## bixbyite In2O3, sulfur at the oxygen position, overall spin moment 1 μB when the defect charge is +1, 0 μB when it is 0
DD-r²SCAN results
remark: one charge is never the lowest (negative U); such barriers missed their lab check, and real ones can be far lower
classical electron capture barrier at charge +1 from the configuration coordinate diagram: 0.06 eV
Marcus-theory energy barrier to electron capture, initial charge +1: 0.17 eV